First-principles data

PBEsol run on half-Heusler NiZnSb, (110) surface, 10.3 Å film finished: mean distance to the nearest neighbour = 2.487 Å, distance between the film's outermost nuclei = 8.498 Å, shortest distance between two atoms = 2.409 Å
LDA run on monoclinic Al₄GeO₈ (C2/m), (001) surface, 22.7 Å film finished: computed smallest direct gap = 2.157 eV
RPBE run on orthorhombic Ti₂HfCN₂ (Imm2), (010) surface, 6.5 Å film (remark: doubtful: it includes the strain energy of another functional's geometry) finished: surface energy = 1.23 J/m2
r2SCAN run on B2 NiAl, (110) surface, 10.2 Å film finished: density of states within about 0.2 eV of the Fermi level = 0.497 states/eV per atom
PBEsol run on MgZr2O5 (Cmcm), (001) surface, 5.2 Å film finished: electron affinity = 1.98 eV
PBE run on Li4Mg (C2/m), (100) surface, 20.5 Å film (remark: doubtful: it includes the strain energy of another functional's geometry) finished: surface energy = 0.56 J/m2
PBE0@PBE run on rhombohedral Al₂Se₃ (R3) finished: computed widest gap near the Fermi level = 2.915 eV, computed gap between filled and empty levels = 2.915 eV [experiment: Al2Se3 (α): band gap = 3.1 eV]
r2SCAN run on monoclinic Cu₄InGa₃O₈ (P2/m), Hg_Cu center (site 1 of 2), 1 in 8 finished: lattice constant a = 5.332 Å, lattice constant b = 3.046 Å, lattice constant c = 11.69 Å, mean distance from the doped site to its 2 nearest neighbours = 2.158 Å, change in volume per atom = 2.492 %